Computed values

With DFT-r2SCAN, we obtain for a (100)-oriented surface of TaNb$_{2}$Ge$_{2}$ (No. 127) (10.2 Å thick film) a density of states N(E) averaged over approximately E$_{F}$ ± 0.2 eV of 0.514 states/eV per atom. With HISS+SOC, we obtain for the (110) surface of MgHfNiZn (F-43m) (8.9 Å film) a density of states N(E) averaged over approximately E$_{F}$ ± 0.2 eV of 0.368 states/eV per atom. Calculations on the (11-20) surface of SrCa3Cu4 (P3m1) (6.2 Å film) with DFT-HSE06 (remark: doubtful) yield a density of states N(E) averaged over approximately E$_{F}$ ± 0.2 eV of 0.547 states/eV per atom. Calculations on a (001) film of Ni3Bi2Te2 (about 12 Å thick (on the ordered crystal's own axes), with P for the outermost Bi) with DFT-PBEsol yield a density of states N(E) averaged over approximately E$_{F}$ ± 0.2 eV of 0.687 states/eV per atom. Calculations on Zr$_{3}$AlN (No. 63) with BEEF-vdW yield a density of states N(E) averaged over approximately E$_{F}$ ± 0.2 eV of 0.613 states/eV per atom. Calculations on a (10$\bar{1}$0)-oriented surface of ScHf$_{2}$N$_{3}$ (No. 164) (5.5 Å thick film) with r2SCAN+SOC yield a density of states N(E) averaged over approximately E$_{F}$ ± 0.2 eV of 0.342 states/eV per atom. With optPBE-vdW, we obtain for VSCl (C2/m) a density of states N(E) averaged over approximately E$_{F}$ ± 0.2 eV of 0.649 states/eV per atom. Calculations on a (100)-oriented surface of Ni$_{7}$Zn$_{3}$ (No. 12) (12.4 Å thick film) with DFT-PBEsol yield a density of states N(E) averaged over approximately E$_{F}$ ± 0.2 eV of 1.101 states/eV per atom, a spin polarization ratio near the Fermi energy of -39.72 % and a largest local magnetic moment (spin contribution) of 0.443 μB. With r2SCAN+D3(BJ)+SOC, we obtain for the (11-20) surface of YPt2Al (R-3m) (6.5 Å film) a density of states N(E) averaged over approximately E$_{F}$ ± 0.2 eV of 0.486 states/eV per atom. With HSE12s, we obtain for NiCu$_{5}$ (No. 164) a density of states N(E) averaged over approximately E$_{F}$ ± 0.2 eV of 0.215 states/eV per atom, a spin polarization ratio near the Fermi energy of -1.40 % and a largest local magnetic moment (spin contribution) of 1.237 μB. Calculations on the (010) surface of La5IrGa2 (Pbam) (18.1 Å film) with r2SCAN+SOC yield a density of states N(E) averaged over approximately E$_{F}$ ± 0.2 eV of 0.987 states/eV per atom. With DFT-r2SCAN, we obtain for a (100)-oriented surface of CaRh$_{2}$Al$_{2}$ (No. 129) (4.3 Å thick film) a density of states N(E) averaged over approximately E$_{F}$ ± 0.2 eV of 0.590 states/eV per atom.